Calculated properties

3C-SiC(001)-2×1 with H on all other surface sites, reaction SiHCl3(g) → SiCl3* + H* (dissociative adsorption) at the two atoms of one dimer (bare Si and bare Si), periodic surface cell, 1.52 nm² / rev-vdW-DF2//r2SCAN+rVV10 (remark: r2SCAN+rVV10 missed its lab check on barriers) / E<sub>a</sub> from the adsorbed state: 0.40 eV / E<sub>TS</sub> relative to separated reactants: -0.06 eV / activation energy of the reverse reaction: 2.60 eV / effective energy barrier (largest climb from any state to any later state on the path): 0.40 eV
β-Ga<sub>2</sub>O<sub>3</sub>(010) hydroxylated to 5.8 terminal OH and 5.8 bridging OH per nm², etch step *Ga + *OH + HBr(g) → *Ga-Br + H2O(g) (HBr turning OH into H2O), supercell cross-section 1.37 nm² / RPBE//r2SCAN+rVV10 (remark: not checked against measurements; a barrierless path may exist; a higher saddle may lie on the way; the saddle covers only a later part of the step) / activation energy relative to the start of the reaction path: 0.28 eV / TS energy relative to isolated reactants: -0.31 eV
hydroxylated monoclinic HfO<sub>2</sub>(-111) with 2.3 terminal and 2.3 bridging OH/nm², reaction O-H* + FeCp2 → O-Fe(C5H5)* + CpH (first ligand exchange), periodic surface cell, 1.31 nm² / rev-vdW-DF2//r2SCAN+rVV10 (remark: r2SCAN+rVV10 missed its lab check on barriers; a spin crossing wasn't calculated; its electronic state is in doubt; the path was followed in a higher electronic state) / E<sub>a</sub> from the adsorbed state: 2.43 eV / E<sub>TS</sub> relative to separated reactants: 1.76 eV / backward barrier from the adsorbed products: 0.52 eV / overall energy barrier including desorption (largest rise from any state to a later one): 2.43 eV
germanium (100) surface in the 2×1 reconstruction with one fluorine atom at each end of every dimer, etch step (*Ge)2(*GeF)GeF + H2O(g) → (*Ge)2(*GeF)Ge(OH) + HF(g) (H2O replacing F), supercell cross-section 1.28 nm² / HSE06-D3(BJ)//r2SCAN+rVV10 (remark: r2SCAN+rVV10 missed its lab check on barriers) / E<sub>a</sub> (from the adsorbed state): 0.74 eV / TS energy relative to isolated reactants: 0.11 eV / backward barrier from the surface-bound products: 0.53 eV / overall energy barrier (largest increase from any state to a subsequent one, including desorption): 0.74 eV
α-cristobalite SiO<sub>2</sub>(101) surface with 4.9 single silanol groups/nm², reaction Zn-O-H* + SiH(NMe2)3 → Zn-O-SiH(NMe2)2* + HNMe2 (next cycle's ligand exchange; following O-H* + ZnMe2 → O-ZnMe* + CH4 and then O-ZnMe* + H2O → O-Zn(OH)* + CH4; the grafted Zn is bonded to one O and one OH of the surface), slab area 1.63 nm² per cell / RPBE//r2SCAN+rVV10 (remark: r2SCAN+rVV10 missed its lab check on barriers; a higher saddle may lie on the way; other bonds change too; the barrier may be largely the molecule's release from another site; the reference surface relaxed to a lower form) / activation energy E<sub>a</sub> measured from the adsorbed state: 0.27 eV / overall energy barrier including desorption (largest rise from any state to a subsequent one): 0.44 eV
otherwise bare AlAs(110), reaction AsH3(g) + CH3* → AsH2* + CH4(g) (exchange with a surface group; the molecule's H atom bonds to the surface group's C atom, and the rest of the molecule stays on the surface) at a surface Al atom, H bonded to a neighbouring As, A = 1.36 nm² per cell / HSE06-D3(BJ)//r2SCAN+rVV10 (remark: not checked against measurements) / E<sub>a</sub> from the adsorbed state: 0.93 eV / E<sub>TS</sub> relative to separated reactants: -0.17 eV / backward barrier from the adsorbed products: 1.04 eV
hydroxylated α-Al2O3(0001), with 15.3 bridging OH per nm², reaction O-H* + SnCl4 → O-SnCl3* + HCl (first ligand exchange), 1.37 nm² cell / r2SCAN+rVV10 (remark: this method missed its lab check on barriers) / activation energy E<sub>a</sub> measured from the adsorbed state: 0.70 eV / TS energy relative to isolated reactants: -0.72 eV / backward activation energy from the adsorbed product complex: 0.34 eV / overall energy barrier including desorption (largest rise from any state to a subsequent one): 0.81 eV
a-Si:H with C_H = 10 at.% (simulation cell: H<sub>12</sub>Si<sub>108</sub>), reaction Si-H + CH3OH → Si-OCH3 + H2 of one molecule with one Si-H bond, one 1.49-Å bond chosen because its product lies low, the Si under attack bonded to 1 H and 3 Si, the departing H to 1 Si / PBE0-D3(BJ) on r2SCAN+rVV10 geometries (remark: barely checked against measurements; a learned potential made the glass; probably about 0.2 eV too low, to judge by coupled cluster on molecules) / E<sub>act</sub> with respect to the molecule's most favorable state next to the bond: 1.44 eV